DFT results

Compound	Space group	Functional	Remark	Excess enthalpy over a mechanical mixture of Imm2 MgCdZnS3 and Imm2 MgCdZnSe3 [meV/atom]
MgCdZnSeS2	C2	r2SCAN-L	doubtful: it includes the strain energy of another functional's geometry	1.582
Cd2Mg2SSe5Zn2	C2, No. 5	DFT-LDA	doubtful: it includes the strain energy of another functional's geometry	-0.042